[DFT-r2SCAN] Au6 Ca1 Zn6 [P6/mmm], neutral zinc-site vacancy (VZn), 39-atom cell, chemical potentials of the pure elements: defect formation energy = 0.8 eV
[DFT (LDA)] ordered Sn0.5Ge0.5 [R3m], neutral germanium interstitial (Ge_{i}), 32-atom cell, Sn-rich growth conditions (remark: doubtful: it includes the strain energy of another functional's geometry): defect formation energy = 2.0 eV
[PET-OMat-S (machine-learned potential)] Mn1 Sb2 Sc3 Zr3 [P-62m], neutral antimony-site vacancy (VSb), 27-atom cell, chemical potentials of the pure elements: defect formation energy = 3.6 eV
[DFT-r2SCAN] ordered Cd0.375Hg0.25Zn0.375S [P3m1], neutral cadmium interstitial (Cd_{i}), 48-atom cell, chemical potentials of the pure elements: defect formation energy = 1.2 eV
[SevenNet-0 (machine-learned potential)] As4 Hf3 Sr1 [P63/mmc], neutral arsenic-site vacancy (VAs) (next to 6 Hf), 48-atom cell, chemical potentials of the pure elements: defect formation energy = 2.9 eV
[SevenNet-0 (machine-learned potential)] ordered Ga0.125Al0.875As0.5Sb0.5 [R3], neutral antisite gallium on the arsenic sublattice (GaAs) (next to 3 Al and 1 Ga), 32-atom cell, chemical potentials of the pure elements: defect formation energy = 1.0 eV
[DFT-r2SCAN] Ge5 Si6 Sn1 [P-4m2], neutral antisite tin on the germanium sublattice (SnGe) (site 1 of 3), 24-atom cell, chemical potentials of the pure elements: defect formation energy = 0.5 eV
[MACE-MPA-0 (machine-learned potential)] O6 Pb1 Sr2 Ti1 [P21/c], neutral oxygen-site vacancy (VO) (site 1 of 3), 40-atom cell, chemical potentials of the pure elements: defect formation energy = 2.1 eV
[DFT-HSE06] Ag2 Sb1 Sc1 [P4/mmm], neutral antisite silver on the scandium sublattice (AgSc), 32-atom cell, chemical potentials of the pure elements (remark: doubtful: it includes the strain energy of another functional's geometry): defect formation energy = 2.6 eV
[DFT-HSE06] In1 N7 Sc4 Y2 [Imm2], neutral nitrogen-site vacancy (VN) (site 1 of 7), 28-atom cell, chemical potentials of the pure elements (remark: doubtful: it includes the strain energy of another functional's geometry): defect formation energy = 2.7 eV
[DFT-PBEsol] As1 Si2 Zr5 [Fmmm], neutral silicon interstitial (Si_{i}), 32-atom cell, chemical potentials of the pure elements: defect formation energy = 2.2 eV
[TM] Ni3 Pd1 Se6 [R3], neutral palladium interstitial (Pd_{i}), 30-atom cell, chemical potentials of the pure elements (remark: doubtful: it includes the strain energy of another functional's geometry): defect formation energy = -0.1 eV
[DFT-r2SCAN] Cd4 Hg2 Se3 Te3 [Pm], neutral mercury-site vacancy (VHg) (site 2 of 2), 24-atom cell, chemical potentials of the pure elements: defect formation energy = 1.9 eV
[PET-OMat-S (machine-learned potential)] In1 Ni8 Sc3 [R3m], neutral antisite nickel on the scandium sublattice (NiSc) (next to 12 Ni and 4 Sc), 36-atom cell, chemical potentials of the pure elements: defect formation energy = 1.3 eV
[PET-OMat-S (machine-learned potential)] ordered Mg0.25Cd0.75Se [P3m1], neutral cadmium-site vacancy (VCd) (site 2 of 3), 32-atom cell, chemical potentials of the pure elements: defect formation energy = 3.1 eV
[DFT-PBEsol] Ag3 Ba1 Sb2 [P-1], neutral nitrogen at an interstitial site (N_{i}), 24-atom cell, chemical potentials of the pure elements: defect formation energy = 1.2 eV
[DFT-r2SCAN] VRuCoPt [Pmmm], neutral Pt-on-V antisite, 32-atom cell, from the pure elements: defect formation energy = 2.2 eV
[DFT-r2SCAN] Co1 Ni2 Sb1 [P4/mmm], neutral cobalt-site vacancy (VCo), 32-atom cell, chemical potentials of the pure elements: defect formation energy = 0.0 eV
[MACE-MPA-0 (machine-learned potential)] O8 Pd3 Sb1 [R-3m], neutral oxygen-site vacancy (VO) (next to 2 Pd and 1 Sb), 24-atom cell, chemical potentials of the pure elements: defect formation energy = 2.2 eV
[r2SCAN+SOC] Br4 S1 Tl6 [P4/mnc], neutral bromine-site vacancy (VBr), 44-atom cell, chemical potentials of the pure elements (remark: doubtful: it includes the strain energy of another functional's geometry): defect formation energy = 3.2 eV
[rev-vdW-DF2] Al4 Ca2 Cu1 Pd1 [Amm2], neutral calcium-site vacancy (VCa) (next to 10 Al and 3 Pd), 32-atom cell, chemical potentials of the pure elements (remark: doubtful: it includes the strain energy of another functional's geometry): defect formation energy = 2.6 eV
[DFT-HSE06] ordered Ga0.8Al0.2Sb [I-4m2], neutral antisite antimony on the aluminum sublattice (SbAl), 50-atom cell, chemical potentials of the pure elements (remark: doubtful: it includes the strain energy of another functional's geometry): defect formation energy = 2.3 eV
[r2SCAN+SOC] Ge5Si4C [Imm2], neutral Si-on-Ge antisite (site 2 of 5), 50-atom cell, from the pure elements (remark: doubtful: it includes the strain energy of another functional's geometry): defect formation energy = -0.1 eV
[DFT-PBEsol] In1 Mg2 O6 V1 [R3], neutral indium-site vacancy (v_{In}), 40-atom cell, chemical potentials of the pure elements: defect formation energy = 7.1 eV